Formula & Case & Method & Remark & Surface energy (mean of both faces) [J/m²] & Energy relative to the bulk monoclinic (P21/c) phase [meV per cation] & Magnitude of the difference between its faces' vacuum levels [eV] \\
\hline
M-phase (P21/c) Hf0.5Zr0.5O2 (100) film with 3 layers of metal ions and vacuum on both sides & alternating Hf and Zr planes, bare surfaces & PBEsol on r2SCAN+rVV10 geometries & not checked against measurements; it may have no barrier to the lower form; only metastable & 2.08 & 1185.6 & 1.06 \\